DFT results

Bi4As2S3 (space group P-3m1); r2SCAN+rVV10; density ρ: 7.57 g cm⁻³; energy relative to competing phases: 60 meV per atom; cohesive energy (E_coh): 3.05 eV per atom
Cs2TlBiS3 (space group P-1); r2SCAN+rVV10; G: 5 GPa; E: 14 GPa
gallium fluoride (Ga3F8) (space group C2/c); PBE0; formation energy: -2.69 eV per atom
Ba3MgAu5 (space group P-62m); r²SCAN; B_0: 44 GPa
tungsten beryllium silicide (W2Be3Si) (space group P4_332); r²SCAN; density ρ: 10.73 g cm⁻³; energy relative to competing phases: 44 meV per atom; cohesive energy (E_coh): 5.61 eV per atom; D(E_F): 0.42 per eV per atom
LiCu2Cd2In3Se8 (space group Pmm2); r2SCAN+rVV10; formation energy: -0.68 eV per atom
NaLi2Gd2AlSi2O8F4 (space group Ibca); HSE (remark: the magnetic order is undecided); largest atomic magnetic moment: 6.87 μ_B; saturation magnetization: 0.00 T; E(lowest non-FM order) − E(FM): 0.0 meV per magnetic atom
Al3SbTe3 (space group Pmn2_1); r2SCAN+rVV10; atomic volume: 31.0 Å³ per atom